A C atom (in C7H15N2, which has no bond to the surface; bonded to N and 2 C; one of 2 alike) of reacted N,N'-dimethyl-2,4-pentanediimine (enamine) (turned into C7H15N2 (with H from the slab, with no bond to the surface)) on α-cristobalite SiO2(101) with 4.9 single silanols per nm² (coverage 0.61 per nm²) was studied in r2SCAN ΔSCF on r2SCAN+rVV10 geometries (remark: not checked against measurements; other products may be lower), where its core-level C 1s binding-energy shift (relative to C bonded to N and 2 C in gaseous Hnacnac, a mean over 2 such atoms) equals 1.42 eV, its initial-state part of the C 1s shift (relative to C bonded to N and 2 C in gaseous Hnacnac, a mean over 2 such atoms) equals 2.08 eV and its final-state (screening) part of the C 1s shift (relative to C bonded to N and 2 C in gaseous Hnacnac, a mean over 2 such atoms) equals -0.66 eV.

Within r2SCAN on HSE06 geometries, the carbon–tin complex (CO–SnHf) in monoclinic HfO2 (charge -1, spin 1/2, on the O site with 4 Hf at a mean 2.20 Å, about C1 symmetry, nucleus: O with 4 Hf at 2.14 to 2.23 Å, 2.73 Å from the atom with the most spin) (remark: this charge is never the stable one) is found to have an electric quadrupole interaction constant eQV_zz/h of O-17 of -0.76 MHz and a spin density integrated over the atom's Voronoi cell of 0.025 electrons.